Simulation summary

* rearranged form of fluorinated β-Ga2O3(010), with terminal F and bridging F, recoil ejection of GaF from the surface, kick along the outward normal to the group GaF as a whole with ligands that it shared with its neighbours, which has 2 Ga-O, 3 Ga-F and 1 F-Ga bonds to the surface and whose Ga lies 1.57 Å below the highest atom, 1.37 nm² cell at 0 K: RPBE on r2SCAN geometries (remark: not checked against measurements) frozen-fragment dissociation energy for loss of neutral GaF 8.00 eV
* the aqueous cleavage of the Cd-S bond of Cd(OH)(H2O)2-SH (a cluster model of CdS) by water, 3 further explicit waters, in pure water, hydrolysis: ωB97M-V/C-PCM//B3LYP-D4 (remark: this method missed its lab check; includes the metal's uptake of water; the metal may hold too few waters) Gibbs free energy of the reactant complex relative to the separated reactants at 25 °C -20.0 kJ/mol, transition-state Gibbs energy with respect to the separated reactants (Cd–S scission, 25 °C) 46.5 kJ/mol, Gibbs free energy of the product complex relative to the separated reactants at 25 °C 46.5 kJ/mol
* ferroelectric o-phase (Pca21) ZrO2 (001) layer between two grounded Mo (110) contacts, 8 cation planes thick, bcc Mo strained to fit the film, abrupt single-domain model, polarization counted from cubic fluorite, with 1/2 N added for each outermost cation at its top interface, polarized away from the top interface: r2SCAN+rVV10 (remark: not checked against measurements) out-of-plane polarization ratio P_mid-film/P_bulk 96 %
* breaking of the Hf-O bond in a cluster model of HfO2, Hf(OH)F2-OHf(OH)3, by aqueous H2O2 along a pathway that preserves the latter's O-O bond, explicit solvation by 3 further H2O, 1 mol dm⁻³ etchant, mechanism in which the metal first coordinates the new ligand: ωB97M-V/SMD//B3LYP-D4 (remark: this method missed its lab check; the metal has fewer neighbors than in many solids, so may react far more easily than its film; the metal may hold too few waters; ωB97M-V's barriers on metals are below measured ones; forms with a further bridge, which can be much lower, were left out) effective activation Gibbs energy at 25 °C (maximum rise above the lowest preceding minimum, reactants included) 67.5 kJ/mol, log10(k_Eyring/s⁻¹) per bond at 25 °C with 1 mol/L etchant 1.0
* bare Ta(110), Cl atom (in Cl4W; bonded to W, and to 3 Ta of the surface; one of 4 alike) of the adsorbed product of the step WCl5 → WCl4* + Cl*, coverage 0.81 per nm²: PBEsol ΔSCF on r2SCAN+rVV10 geometries (remark: its lab check passed, but had no case like this; the product may have lower forms) Cl 2p3/2 binding energy (referenced to the Fermi level, calibrated to one measured line) 200.23 eV
* anatase TiO2 with 1 Bi for Ti and 1 Ta for Ti in 16 formula units, lowest arrangement found, stress-free, space group P1, the ideal anatase cell's axes a ≤ b: PBEsol (remark: not checked against measurements; the cell is polar, so this may be a frozen ferroelectric's response; includes local shifts around the defects) P_ion (formal charges) 4.4 μC/cm²
* surface step SiH3N(CH3)2* → N(CH3)2* + SiH3* on Si-terminated tetragonal MoSi2(112) with a preadsorbed (CH3)3CN coverage of 2.4 nm⁻², periodic surface cell of 1.65 square nanometres: harmonic transition-state theory on RPBE//rev-vdW-DF2 (remark: DFT didn't follow the whole path; may be too fast, as any rise to the separated fragments isn't counted) common logarithm of the reaction probability per surface collision from the gas phase at 300 °C, layer blocking not included -28.2
* Al [Fm-3m], randomly placed Pd atoms on Al sites, 2.9 per 100 lattice sites, atoms at rest, averaged over directions: r2SCAN + Kubo-Greenwood on PBEsol geometries residual resistivity ρ0 5.5 micro-ohm cm, ratio of residual resistivity ρ0 to defect content 1.9 μΩ cm per % of sites
* otherwise bare Ge(001)-(2×1), reaction AsH* → As* + H* (decomposition of an adsorbed fragment; the group's H moves to a surface Ge atom that is three or more bonds from its site) bridging neighbouring atoms of two dimers in one row (Ge and Ge), 2.56 nm² simulation cell: RPBE//r2SCAN+rVV10 (remark: r2SCAN+rVV10 missed its lab check on barriers; a spin crossing wasn't calculated; its electronic state is in doubt; other bonds change too; the surface rearranged as it relaxed) activation energy 1.21 eV, reverse reaction barrier 1.40 eV
* α-Al2O3, Y_Al-V_O pair, charge +1, spin 1/2, about C1 symmetry, nucleus: Al with 5 O at 1.75 to 1.97 Å, 3.83 Å from the atom with the most spin: r2SCAN on HSE06 geometries (remark: the isotropic part lacks core polarization) isotropic component of the aluminum-27 hyperfine interaction 24.4 MHz, ²⁷Al anisotropic hyperfine constant b (A∥ = a + 2b) 4.80 MHz
* prereaction complex for the ligand exchange Hf(CH3O)2(CH3)2(g) + Al(CH3)3(g) → Hf(CH3O)(CH3)3(g) + Al(CH3O)(CH3)2(g), singlet state: ωB97M-V//ωB97X-D3(BJ) (remark: not checked against measurements) enthalpy minus the summed enthalpies of the isolated reactants, all at 298 K -76.8 kJ/mol
* baddeleyite-type HfO2, Sc_Hf-V_O pair, O sublattice position coordinated by 3 Hf atoms, mean separation 2.08 Å, total spin magnetization 1 μB (charge state 0), 0 μB (charge state -1), metastable state of the -1 defect: HSE06 (remark: the host also self-traps holes; such values missed their lab check) emission FWHM at 0 K for hole capture in charge state -1 0.50 eV
* additional C atom in a-Ta50N32O18, ensemble average over cells, no zero-point contribution: PBEsol on rescaled r2SCAN geometries (remark: not checked against measurements; a most stable site has a host atom moved to another place, and a lower one may have been missed; a cell of the glass isn't fully settled; a learned potential made the glass) per-atom solution energy at the ground-state site, relative to diamond -0.97 eV
* amorphous In-Ga oxide (In:Ga = 1:1), In atom (bonded to 6 O; 3.98 Å from the defect) at an O vacancy holding two H (charge +2; as one H on metal and a hydroxyl; the missing O was bonded to 3 Ga; nearest metals Ga at 1.9 Å, Ga at 2.0 Å, Ga at 2.4 Å, In at 3.3 Å and Ga at 3.3 Å): r2SCAN (remark: such values missed their lab check, which had only other elements; a learned potential made the glass) ¹¹⁵In nuclear quadrupole coupling constant (C_Q) 115 MHz, quadrupolar asymmetry parameter ηQ 0.21
* β-SiC, Fe_Si, 3C polytype, charge +2, spin 1, about Td symmetry, nucleus: Si with 4 C at 1.87 to 1.92 Å, 3.11 Å from the atom with the most spin, mean of 12 alike: HSE06 (remark: may be spin-contaminated; the isotropic part lacks core polarization) smallest-magnitude principal value of the ²⁹Si hyperfine tensor -12.6 MHz, ²⁹Si principal hyperfine coupling constant (intermediate in magnitude) -13.2 MHz, ²⁹Si principal hyperfine coupling constant of largest magnitude -16.5 MHz
* monoclinic ZrO2, Cl_O-La_Zr pair, charge +2, on the O site with 3 Zr at 2.05 to 2.16 Å, atom: Zr with 6 O at 2.01 to 2.22 Å and 1 Cl at 2.51 Å, 2.4 Å from the defect: r2SCAN ground-state q_Bader(Zr) 2.59 e, Δq_Bader(Zr) relative to the pristine bulk -0.07 e
* a-In–Ga–Zn–O with cation ratio In:Ga:Zn = 1:3:6, Zn atom (bonded to 4 O; 3.82 Å from the defect) at interstitial H (charge -1; as a hydroxyl; nearest metals Ga at 2.3 Å, Zn at 2.3 Å, Zn at 2.6 Å, Zn at 2.7 Å and Zn at 2.8 Å): LAK on r2SCAN geometries (remark: such values missed their lab check; a learned potential made the glass; metals trap two of the electrons, and in HSE06 such forms are almost never as stable as charge +1) ⁶⁷Zn C_Q -19.2 MHz
* α-cristobalite SiO2(101) with a single-silanol density of 4.9 nm⁻², band of the Si-O stretch of O bonded to Hf and Si (mixed with the Hf-O stretch of O bonded to Hf and Si; one mode per cell) at the reacting site after the step O-SiMe3* + HfCl4 → O-HfCl3* + SiMe3Cl (earlier: SiMe3(NMe2) binds at O-H and loses NMe2 as HNMe2), slab model with a cell area of 1.6 nm²: PBEsol (remark: not checked against measurements; the product may have lower forms) IR intensity per cell with the field normal to the surface 370 km/mol
* bare Mo(110), one impact of a neutral 25 eV He atom, incident along the normal, aimed at a point 0.1 Å from the highest Mo atom, on a line that passes 0.10 Å from Mo at the top and 1.47 Å from Mo 2.1 Å below the top, slab at 0 K, depths below the host's highest atom, negative above it: r2SCAN molecular dynamics (remark: one trajectory, not a mean) projectile depth at 11.8 fs -1.74 angstrom, projectile depth at 13.8 fs -2.38 angstrom, projectile depth at 15.9 fs -3.01 angstrom
* Ga-Zn-O in the amorphous phase (Ga:Zn at. ratio 1:5), O atom (bonded to 1 Ga and 2 Zn; 3.57 Å from the defect) at an O vacancy (charge +2; the missing O was bonded to 1 Ga and 2 Zn; nearest metals Zn at 1.8 Å, Zn at 1.8 Å, Ga at 2.9 Å, Zn at 3.1 Å and Zn at 3.5 Å): LAK on r2SCAN geometries (remark: such values missed their lab check; a learned potential made the glass) ¹⁷O quadrupole coupling C_Q (eQV_zz/h) 4.36 MHz
* WSe2 (2H polytype, P63/mmc) containing 6.7×10²⁰ Mn atoms per cm³ on 4.17% of its W lattice sites, bulk layered crystal, periodic neutral dopants, undoped r2SCAN+rVV10 lattice, site symmetry mm2, no SOC: LAK on r2SCAN+rVV10 geometries (remark: not checked against measurements; another form is close in energy, and other methods may prefer it) ΔEC on doping (host-core aligned) 0.048 eV, unfolded spectral weight of the conduction band minimum 83 %, fraction of the conduction band edge state on manganese 1.2 %, spin splitting at the bottom of the conduction band (E_minority − E_majority) -0.077 eV
* water-solvated [Co(C7H4O3)(H2O)4] complex, octahedral, quartet, ligand bound by 1 carboxyl O and 1 phenolic O; ligand, in any protonation state: salicylate: B3LYP-D4/C-PCM with 12 explicit outer waters mean Co–O(phenolic) bond length 2.039 angstrom, average Co–O bond distance for coordinated carboxy groups 2.061 angstrom, average Co–O distance to the coordinated water molecules 2.165 angstrom, total number of HBs donated to the outer solvating waters 8, number of hydrogen bonds accepted from outer-sphere water molecules 6
* gas-phase oxidative-addition TS for CoCl2 + CH3OH → CoH(CH3O)Cl2, reaction path with 2S+1 = 2: ωB97X-D3(BJ) d(O–H) of the breaking bond 1.62 angstrom, O–H Mayer BO (bond being broken) 0.23, Co···O separation in the nascent bond 1.74 angstrom, Co–O Mayer bond order (forming bond) 0.86, Co···H separation in the nascent bond 1.44 angstrom, Co–H Mayer bond order (forming bond) 0.68
* the aqueous equilibrium [In(C5H7O2)(H2O)4]²⁺ + C5H7O2⁻ ⇌ [In(C5H7O2)2(H2O)2]⁺ + 2 H2O, ligand, in any protonation state: acetylacetonate: PBE0-D3(BJ)/SMD//B3LYP-D4 with 12 explicit outer waters (remark: the same calculation in ωB97M-V/SMD missed its lab check; the method's mean absolute error on like measurements is 3.3 log units) lg K for complex formation at 25 °C 6.8